Crystal; Space group; Functional; Result
TaSbSe5; I4mm; PBEsol; "density ρ 3.708 g/cm^3; average nearest-neighbor distance 2.485 Å; lattice constant a 6.496 Å; unit-cell edge length c 14.81 Å; mean Se-site bond distance (CN = 2) 2.624 Å"
orthorhombic HfZrSi2O8; C222; PBE; "density ρ 5.404 g/cm^3; average nearest-neighbor distance 1.844 Å; lattice constant a 5.307 Å; b 9.904 Å; unit-cell edge length c 5.307 Å; mean Si-site bond distance (CN = 6) 1.850 Å"